First-principles data

When the reaction C3H9OSi* + H* → C3H10OSi at a full inhibitor layer of (dimethylamino)trimethylsilane (bound by SiMe3(NMe2) + H* → SiC3H9* + C2H7N; 2.5 per nm²) on SiO2(101) (α-cristobalite, 4.9 single SiOH/nm²) (cell footprint 1.63 nm²) is calculated with ωB97M-V//r2SCAN+rVV10 (remark: r2SCAN+rVV10 missed its lab check on layers' densities and losses), the reaction energy with products at infinite separation is 5.31 eV.
When the reaction Zn-O + HF → Zn-F + H-O of one molecule with one Zn-O bond in a-InGaZnO4 (at one 2 Å bond picked for a low transition state, with the attacked Zn bonded to 4 O, and the leaving O to 1 Ga, 2 Zn and 1 In at angles of 111°, 120° and 122° to the bond) is calculated with r2SCAN+rVV10 (remark: this method missed its lab check on reaction energies; a learned potential made the glass; other bonds change too; the search is unsure in glasses with a metal; the molecule falls apart with no barrier), the energy of reaction from the separated gas molecule and glass, negative when energetically favored is -0.53 eV.
When the reaction Mo((CH3)3CN)2Cl2* + Si(CH3)3* → Mo((CH3)3CN)2Cl* + SiCl(CH3)3* on Mo(110) is calculated with r2SCAN+rVV10//rev-vdW-DF2 (remark: this method puts whole depositions too far uphill), the ΔE of reaction with adsorbates at infinite separation is 1.63 eV.
We ran optB88-vdW//rev-vdW-DF2 on the dissociation of adsorbed SiH2F into adsorbed SiH2 and F on the Ni/Si-terminated NiSi(111) surface (remark: not checked against measurements) and found that its ΔE of reaction with adsorbates at infinite separation is -0.46 eV.
When the reaction O-Sn(NMe2)3* → O-SnH(NMe2)2* + MeN=CH2 (β-hydride elimination; following O-H* + Sn(NMe2)4 → O-Sn(NMe2)3* + HNMe2; the grafted Sn is bonded to one O and one OH of the surface) on hydroxylated rutile SnO2(110), with 4.7 terminal OH and 4.7 bridging OH per nm² (1.29 nm² cell) is calculated with RPBE//r2SCAN+rVV10 (remark: not checked against measurements; sensitive to the slab's thickness), the ΔE_rxn (separated products, best site found) is 0.18 eV.
When the reaction Ru(tmm)(CO)3 → Ru(tmm)(CO)2* + CO (Ru(tmm)(CO)3 = tricarbonyl(trimethylenemethane)ruthenium) at a full inhibitor layer of aniline (bound by aniline + OH* → C6H6N* + H2O; 4.2 per nm²), less one molecule per cell, on amorphous HfO2 with 6.7×10¹⁴ OH/cm² (cell footprint 1.19 nm²) is calculated with HSE06-D3(BJ)//r2SCAN+rVV10 (remark: not checked against measurements; one patch of a glass that a learned potential made), the ΔE_r for non-interacting reactants going to non-interacting products is 1.61 eV.
When the reaction CH3* → CH2* + H* (decomposition of an adsorbed fragment; the group's H moves to a surface Si atom that is two bonds from its site, and its C atom bonds to a surface Si atom that is bonded to its site) at the two atoms of one dimer (Si-CH3 and Si-H) on clean Si(001)-(2×1) apart from the reaction site (cell cross-section 2.36 nm² parallel to the surface) is calculated with rev-vdW-DF2//r2SCAN+rVV10 (remark: not checked against measurements; a bare dimer is flat rather than buckled in some state; a state with two lone dangling bonds may have a lower, spin-polarized form), the reaction energy is 0.56 eV.
When the reaction Ir(EtCp)* + H* → Ir* + EtCpH* on Ir(211) (EtCpH: 1-ethylcyclopentadiene) is calculated with optB88-vdW//rev-vdW-DF2 (remark: this method puts whole depositions too far uphill), the ΔE of reaction with adsorbates at infinite separation is 0.28 eV.
We ran rev-vdW-DF2//r2SCAN+rVV10 on the ligand transfer F* + Hhfac → hfac* + HF, which hands hfac to a top Al atom (originally bonded to 3 O and 3 F) on fluorinated α-Al2O3(0001), with 15.3 F per nm² (1.37 nm² cell) (remark: not checked against measurements; the ligand ends on another atom) and found that its energy change of reaction, separated reactants to products after desorption is 1.90 eV.
When the formation of 2 hydrogen adatoms from adsorbed H2 on silicon-terminated tetragonal MoSi2(112) is calculated with rev-vdW-DF2 (remark: not checked against measurements), the ΔE of reaction with adsorbates at infinite separation is -0.98 eV.
When the reaction CH3OH* → CH2OH* + H* on Al-terminated γ-TiAl(110) is calculated with optB88-vdW//rev-vdW-DF2 (remark: not checked against measurements), the ΔE of reaction with adsorbates at infinite separation is 0.03 eV.
We ran r2SCAN+rVV10//rev-vdW-DF2 on the reaction WOCl4* + SiI3* → WOCl3* + SiClI3* on Si-terminated tetragonal WSi2(112) (remark: this method puts whole depositions too far uphill; the surface itself rearranges; an adsorbate has partly split) and found that its ΔE of reaction with adsorbates at infinite separation is 0.12 eV.
When the reaction [C4H9S]* + MoCl5 → Cl* + [C4H9S]MoCl4 at a full inhibitor layer of butanethiol (bound by BuSH → C4H9S* + ½ H2; 5.7 per nm²), less one molecule per cell, on clean (0001) facet of Ru (cell footprint 1.57 nm²) is calculated with optB88-vdW//r2SCAN+rVV10 (remark: not checked against measurements; the separated products may be too high), the ΔE_r for non-interacting reactants going to non-interacting products is 0.84 eV.
When COH* → CO* + H* on Rh(211) is calculated with r2SCAN+rVV10//rev-vdW-DF2 (remark: not checked against measurements; the slab's lower magnetic state isn't used), the ΔE of reaction with adsorbates at infinite separation is -0.94 eV.
When Mo(NH)F* decomposition to MoNF* + H* over Mo/N-terminated β-Mo2N(001) is calculated with rev-vdW-DF2 (remark: this method puts whole depositions too far uphill), the ΔE of reaction with adsorbates at infinite separation is 0.14 eV.
We ran r2SCAN+rVV10//rev-vdW-DF2 on the reaction Ti(CH3CH(CH3)O)3N* → Ti(CH3CH(CH3)O)2N* + CH3CH(CH3)O* on N/Ti-terminated TiN(100) (remark: this method puts whole depositions too far uphill) and found that its ΔE of reaction with adsorbates at infinite separation is 0.75 eV.
When the reaction H2 → H* + H* (on the surface's metal atoms) on bare tetragonal W2N(001), of the β-Mo2N type (1.46 nm² cell) is calculated with rev-vdW-DF2//r2SCAN+rVV10 (remark: not checked against measurements; its electronic state is in doubt; the slab has a lower form), the reaction energy from the separated reactants to the adsorbed products, with the surface annealed is -1.10 eV.
When Al(CH2CHCH2)(C2H5)2(a) → Al(C2H5)2(a) + CH2CHCH2(a), NiAl(110), Al/Ni termination is calculated with rev-vdW-DF2 (remark: this method puts whole depositions too far uphill), the ΔE of reaction with adsorbates at infinite separation is -0.17 eV.
We ran r2SCAN+rVV10 on the reaction N-H* + MoO2Cl2 → N-MoO2Cl* + HCl on AlN(0001), with NH2 on three in four of the top Al atoms and NH3 on the rest (1.00 nm² cell) (remark: not checked against measurements; other bonds change too; the polar slab has an unscreened field) and found that its ΔE_r for non-interacting reactants going to non-interacting products is -0.24 eV.
When the dissociation of an adsorbed C6 chain into 2 adsorbed CCC fragments on the Al-terminated Al3Ta(110) surface (chain-C6: a chain of bare carbon atoms) is calculated with RPBE//rev-vdW-DF2 (remark: not checked against measurements), the ΔE of reaction with adsorbates at infinite separation is -2.26 eV.
We ran r2SCAN+rVV10//rev-vdW-DF2 on the reaction CH3C(CH2)(CH3)NH2* → CH3C(CH2)CH3* + NH2* on Cu(111) (remark: not checked against measurements) and found that its ΔE of reaction with adsorbates at infinite separation is 0.04 eV.
When Co(0001): cyclo[C(CH2CH3)CH2CH2CH2CH2]* → cyclo[C(CH2CH3)CH2CH2CH2CH]* + H* is calculated with r2SCAN+rVV10//rev-vdW-DF2 (remark: not checked against measurements), the ΔE of reaction with adsorbates at infinite separation is -0.95 eV.
When BHOH* → BOH* + H* on W(110) is calculated with rev-vdW-DF2 (remark: not checked against measurements), the ΔE of reaction with adsorbates at infinite separation is -0.18 eV.
When the reaction B2* → 2 B* on Ni-terminated δ-Ni2Si(100) (axes b < a < c) is calculated with r2SCAN+rVV10//rev-vdW-DF2 (remark: not checked against measurements), the ΔE of reaction with adsorbates at infinite separation is 0.23 eV.